DFT results

## As2O3 [Fdd2], sheet, 2 layers
r2SCAN+rVV10 results
theoretical direct band gap: 4.206 eV
measured: bulk As2O3 (monoclinic, P21/c): band gap 4.0 eV

## monoclinic MoReS₂Se₂ [Cm, monoclinic]
PBE+D3(BJ) results
density of states within about 0.2 eV of the Fermi energy: 0.430 states/eV per atom

## MgZnO2, (010) film, about 11 Å thick ({10-10} on the underlying hexagonal axes)
PW91 results
ionisation energy: 5.26 eV

## monoclinic ordered Mg₀.₂Zn₀.₈O [Cm, monoclinic], neutral vacancy on the zinc sublattice (site 1 of 4), 30-atom cell, from the pure elements
MACE-MPA-0 (machine-learned potential) results
defect formation enthalpy ΔHf: 4.54 eV

## monoclinic HfSn₂Se₆ [C2/m, monoclinic]
PBE+D3(BJ) results
heat of formation: -0.65 eV atom⁻¹

## L10 AuCu, (110) slab, 8.0 Å film
RPBE results
remark: doubtful
density of states within about 0.2 eV of the Fermi energy: 0.284 states/eV per atom

## orthorhombic OsPtO₄ [Cmmm, orthorhombic]
RPBE results
remark: without LO-TO splitting
highest optical phonon frequency at Γ: 692 1/cm

## tetragonal ZrCuSn₂ [P4/nmm, tetragonal], (100) slab, 4.1 Å film
PBEsol results
density of states within about 0.2 eV of the Fermi energy: 0.467 states/eV per atom